Computed values

| formula | space group | case | functional | result | measured |
|---|---|---|---|---|---|
| tetragonal Ba5Pt2Ga2O5 | P4/mmm | - | DFT-r2SCAN | mean atomic volume 20.3 Å³/atom | - |
| triclinic Bi16O7SF32 | P1 | (1 -1 1) slab | r2SCAN+rVV10 | specific surface energy 0.46 J m-2 | - |
| hexagonal LaHI2 | P6_3/mmc | - | r2SCAN+rVV10 | E_form -1.51 eV per atom | - |
| Tl2Sc6Sb3Te6 | R-3 | - | DFT-r2SCAN | B0 36 GPa | - |
| tetragonal CsKLiCuTe2 | P-4m2 | - | HSE06+D3 | mean atomic volume 28.1 Å³/atom | - |
| tetragonal TiNb8Ga8Sb7 | P4mm | - | DFT-HSE06 | computed bandgap 0.00 eV | - |
| hexagonal (H3O)3(NO2)(NO3)4 | P6_3 | - | r2SCAN+rVV10 | shear modulus G 6 GPa; Young modulus 17 GPa | - |
| rock-salt SrO | - | - | an optimally tuned hybrid (PBE-based, with a spin-orbit correction) | computed band gap indirectness (E_dir − Eg) from the optimally tuned hybrid 0.08 eV | - |
| orthorhombic KTlTiO3 | Pbcm | - | DFT-r2SCAN | magnetic moment 0.00 μB per atom | - |
| rhombohedral RbLaSe2 | R-3m | - | r2SCAN+rVV10 | E_form -2.09 eV per atom | - |
| Al2Se3 | P61 | - | DFT-r2SCAN | E_form -1.01 eV per atom | Al2Se3 (phase not stated): formation enthalpy = -540 kJ/mol (298 K) |
| hexagonal CaCuP | P6_3/mmc | (10-12) slab | DFT-r2SCAN | E_vac − E_VBM 3.23 eV | - |
| hexagonal Ti6C4Sb3 | P-6m2 | - | DFT-r2SCAN | calculated density 5.87 g/cm3; cohesion energy 5.89 eV per atom; density of states at the Fermi level 0.374 per eV per atom | - |
| gamma-MnS | - | - | DFT-r2SCAN | highest magnetic moment on any atom 4.14 μB; saturation magnetisation μ_0M_s 0.00 T; energy of the lowest non-ferromagnetic order relative to the ferromagnetic state -173 meV per magnetic atom | ordered moment = 5 μB (wurtzite, for Mn) |
| tetragonal TaAu2 | I4/mmm | compare: mixture | RPBE | RPBE band gap 0.00 eV | - |
| monoclinic Cd2(PO4)F | C2/c | - | DFT-HSE06 | E_form -2.04 eV per atom | - |